Simulation summary

With PBEsol, we obtain for Ga incorporated on the Si sublattice (Ga$_\text{Si}$) in ThCr2Si2-type GdIr$_2$Si$_2$ (1 in every 10 substituted) (remark: not the ground state) a N(E) within ~0.4 eV of E$_F$ of 0.385 states/eV per atom, a near-E$_F$ spin polarization of -11.96 %, a total spin magnetic moment of the cell of 35.03 μB and a largest local spin magnetic moment μ$_{spin}$ of 6.971 μB.